| compound | functional | remark | segregation energy from the Ir lattice interior, most stable bulk site as reference (negative = stable segregation) [eV] |
|---|---|---|---|
| O grain-boundary diffusion in fcc Ir along the Σ5 (310)[001] symmetric tilt boundary | RPBE | the same calculation in r2SCAN missed its lab check | -1.41 |